{"formula": "Sr₁₆MoSi₇O₃₂", "sg": "P1", "case": "(001) face", "xc": "DFT-PBEsol", "remark": "perhaps lowered by a distortion", "E_surf [J/m^2]": 0.84}
{"formula": "Sr₁₆SnSi₇O₃₂", "sg": "P1", "case": "(111) face", "xc": "DFT (r2SCAN)", "E_surf [J/m^2]": 0.90}
{"formula": "FePtSb4", "sg": "P21/c", "case": "(010) surface", "xc": "DFT (r2SCAN)", "E_surf [J/m^2]": 0.94}
{"formula": "intermetallic TaPd₁₂Sn₃", "sg": "P4/mmm", "case": "(114) face", "xc": "RPBE", "E_surf [J/m^2]": 1.06}
{"formula": "intermetallic TiIrZn", "sg": "P3̄m1", "case": "(112̄0) face", "xc": "DFT (r2SCAN)", "E_surf [J/m^2]": 1.88}
{"formula": "ThReB4", "sg": "Cmmm", "case": "(010) surface", "xc": "r2SCAN+rVV10", "E_surf [J/m^2]": 2.68}
{"formula": "magnesium nickel manganese oxide (MgNiMn₃O₈)", "sg": "R3̄m", "case": "(0001) face", "xc": "r2SCAN+U", "remark": "may be polar", "E_surf [J/m^2]": 1.45}
{"formula": "lanthanum copper silicide (La₃Cu₂Si₃)", "sg": "Cmcm", "case": "(170) face", "xc": "DFT (r2SCAN)", "E_surf [J/m^2]": 0.98}
{"formula": "intermetallic BaCaBi₃", "sg": "Pnna", "case": "(001) face", "xc": "r2SCAN+rVV10", "E_surf [J/m^2]": 0.59}
{"formula": "KTlGeTe₅", "sg": "I4/mcm", "case": "(110) face", "xc": "r2SCAN+rVV10", "E_surf [J/m^2]": 0.30}
{"formula": "intermetallic Y₁₅ScAu₁₆", "sg": "Fm3̄m", "case": "(331) face", "xc": "DFT-PBEsol", "E_surf [J/m^2]": 1.21}
{"formula": "Hg₄TeSe₃", "sg": "Pmn2₁", "case": "(110) face", "xc": "r2SCAN+rVV10", "remark": "perhaps lowered by a distortion", "E_surf [J/m^2]": 0.23}
{"formula": "La₈Ti₈Sb₇PO₄₈", "sg": "P312", "case": "(0001) face", "xc": "DFT (r2SCAN)", "E_surf [J/m^2]": 1.27}
{"formula": "Ti4CN3", "sg": "R-3m", "case": "(01-18) surface", "xc": "r2SCAN+rVV10", "E_surf [J/m^2]": 1.87}
{"formula": "Ag₂InAlTe₂Se₂", "sg": "C2", "case": "(001) face", "xc": "r2SCAN+rVV10", "E_surf [J/m^2]": 0.45}
{"formula": "ZnInON", "sg": "Pca21", "case": "(010) surface", "xc": "r2SCAN+rVV10", "E_surf [J/m^2]": 1.10}
{"formula": "D03 Fe₃Ge", "case": "(311) face", "xc": "DFT (r2SCAN)", "E_surf [J/m^2]": 1.77}
{"formula": "Cr2B", "sg": "I4/mcm", "case": "(312) surface, no spin", "xc": "DFT (r2SCAN)", "E_surf [J/m^2]": 3.79}
{"formula": "TmAgPb", "sg": "P-62m", "case": "(30-31) surface", "xc": "DFT (r2SCAN)", "E_surf [J/m^2]": 1.02}
{"formula": "intermetallic NdMg₂Ga₄", "sg": "Immm", "case": "(112) face", "xc": "DFT (r2SCAN)", "E_surf [J/m^2]": 0.92}
{"formula": "CoTi4S8", "sg": "C2/m", "case": "(31-2) surface", "xc": "DFT (r2SCAN)", "E_surf [J/m^2]": 0.44}
{"formula": "scandium gallium nitride (Sc₃GaN)", "sg": "Pm3̄m", "case": "(210) face", "xc": "DFT (r2SCAN)", "E_surf [J/m^2]": 1.91}
{"formula": "cesium triiodide (CsI₃)", "sg": "Pnma", "case": "(100) face", "xc": "r2SCAN+rVV10", "E_surf [J/m^2]": 0.19}
{"formula": "intermetallic Ta₆Zn₇", "sg": "R3̄m", "case": "(112̄0) face", "xc": "DFT (r2SCAN)", "E_surf [J/m^2]": 2.36}